Calculated properties

gaseous InHF, name: fluorohydridoindium by G0W0@ωB97X-D3(BJ)//ωB97X-D3(BJ) (remark: not checked against measurements) => binding energy of occupied level 7 counted down from the HOMO, degenerate levels counted once 15.0 eV, binding energy of occupied level 8 counted down from the HOMO, degenerate levels counted once 25.3 eV, binding energy of occupied level 9 counted down from the HOMO, degenerate levels counted once 25.6 eV, binding energy of occupied level 10 counted down from the HOMO, degenerate levels counted once 34.0 eV
gaseous CoCp(CO)(NCMe), name: (acetonitrile)(carbonyl)(cyclopentadienyl)cobalt by G0W0@ωB97X-D3(BJ)//ωB97X-D3(BJ) (remark: not checked against measurements; a ground state's spin is unsure) => binding energy of occupied level 7 counted down from the HOMO, degenerate levels counted once 12.6 eV, binding energy of occupied level 8 counted down from the HOMO, degenerate levels counted once 13.2 eV, binding energy of occupied level 9 counted down from the HOMO, degenerate levels counted once 13.2 eV, binding energy of occupied level 10 counted down from the HOMO, degenerate levels counted once 13.5 eV, binding energy of occupied level 11 counted down from the HOMO, degenerate levels counted once 14.2 eV, binding energy of occupied level 12 counted down from the HOMO, degenerate levels counted once 14.4 eV
gaseous Ta(NMe2), name: (dimethylamido)tantalum by G0W0@ωB97X-D3(BJ)//ωB97X-D3(BJ) (remark: not checked against measurements) => binding energy of occupied level 7 counted down from the HOMO, degenerate levels counted once 13.4 eV, binding energy of occupied level 8 counted down from the HOMO, degenerate levels counted once 14.2 eV, binding energy of occupied level 9 counted down from the HOMO, degenerate levels counted once 15.4 eV, binding energy of occupied level 10 counted down from the HOMO, degenerate levels counted once 15.8 eV, binding energy of occupied level 11 counted down from the HOMO, degenerate levels counted once 16.1 eV, binding energy of occupied level 12 counted down from the HOMO, degenerate levels counted once 20.2 eV
gaseous cod, name: 1,5-cyclooctadiene by G0W0@ωB97X-D3(BJ)//ωB97X-D3(BJ) => binding energy of occupied level 7 counted down from the HOMO, degenerate levels counted once 13.9 eV, binding energy of occupied level 8 counted down from the HOMO, degenerate levels counted once 14.4 eV, binding energy of occupied level 9 counted down from the HOMO, degenerate levels counted once 15.0 eV, binding energy of occupied level 10 counted down from the HOMO, degenerate levels counted once 15.4 eV, binding energy of occupied level 11 counted down from the HOMO, degenerate levels counted once 16.3 eV, binding energy of occupied level 12 counted down from the HOMO, degenerate levels counted once 17.4 eV
gaseous LaOF, name: fluorooxolanthanum by G0W0@ωB97X-D3(BJ)//ωB97X-D3(BJ) (remark: not checked against measurements) => binding energy of occupied level 7 counted down from the HOMO, degenerate levels counted once 25.6 eV, binding energy of occupied level 8 counted down from the HOMO, degenerate levels counted once 28.0 eV, binding energy of occupied level 9 counted down from the HOMO, degenerate levels counted once 33.3 eV
gaseous H2NO, name: aminoxyl radical by G0W0@ωB97X-D3(BJ)//ωB97X-D3(BJ) (remark: not checked against measurements) => binding energy of occupied level 7 counted down from the HOMO, degenerate levels counted once 17.1 eV, binding energy of occupied level 8 counted down from the HOMO, degenerate levels counted once 19.5 eV, binding energy of occupied level 9 counted down from the HOMO, degenerate levels counted once 24.9 eV, binding energy of occupied level 10 counted down from the HOMO, degenerate levels counted once 25.8 eV, binding energy of occupied level 11 counted down from the HOMO, degenerate levels counted once 33.5 eV, binding energy of occupied level 12 counted down from the HOMO, degenerate levels counted once 34.5 eV
gaseous TiF3(NH3), name: amminetrifluorotitanium by G0W0@ωB97X-D3(BJ)//ωB97X-D3(BJ) (remark: not checked against measurements) => binding energy of occupied level 7 counted down from the HOMO, degenerate levels counted once 14.8 eV, binding energy of occupied level 8 counted down from the HOMO, degenerate levels counted once 15.2 eV, binding energy of occupied level 9 counted down from the HOMO, degenerate levels counted once 19.0 eV, binding energy of occupied level 10 counted down from the HOMO, degenerate levels counted once 30.0 eV, binding energy of occupied level 11 counted down from the HOMO, degenerate levels counted once 34.2 eV, binding energy of occupied level 12 counted down from the HOMO, degenerate levels counted once 35.0 eV
gaseous Si(nBu)F2, name: butyldifluorosilicon by G0W0@ωB97X-D3(BJ)//ωB97X-D3(BJ) (remark: not checked against measurements) => binding energy of occupied level 7 counted down from the HOMO, degenerate levels counted once 13.6 eV, binding energy of occupied level 8 counted down from the HOMO, degenerate levels counted once 14.5 eV, binding energy of occupied level 9 counted down from the HOMO, degenerate levels counted once 15.2 eV, binding energy of occupied level 10 counted down from the HOMO, degenerate levels counted once 15.3 eV, binding energy of occupied level 11 counted down from the HOMO, degenerate levels counted once 15.4 eV, binding energy of occupied level 12 counted down from the HOMO, degenerate levels counted once 15.4 eV